Crystal & Space group & Method & Result \\
\hline
Li5Zn2P3 & P3m1 & DFT-HSE06 & calculated band-gap energy 1.92 eV \\
Li2RhGe & F-43m & isotropic Eliashberg theory in PBEsol & superconducting T$_c$ within the isotropic approximation to Eliashberg theory 0.7 K \\
BaIr$_2$C & P4/mmm, #123 & isotropic Eliashberg theory in PBEsol & superconducting T$_c$ within the isotropic approximation to Eliashberg theory 0.9 K \\
BaLaAgCl6 & P-6 & DFT-PBEsol & calculated band-gap energy 3.54 eV \\
Ba$_4$Sb$_2$O & Cmcm, #63 & DFT-r2SCAN & CBM effective mass 0.27 m₀ \\
GeH & P63/mmc & HSE06 with spin-orbit coupling & calculated band-gap energy 1.66 eV \\
KMg$_4$As$_3$ & P4/mmm, #123 & DFT-r2SCAN & net spin moment 0.00 μB per atom \\
LaNi5Sb3 & Cmcm & DFT-PBEsol & crystallographic density D$_x$ 8.57 g/cc; density of states at the Fermi energy 0.69 per eV per atom \\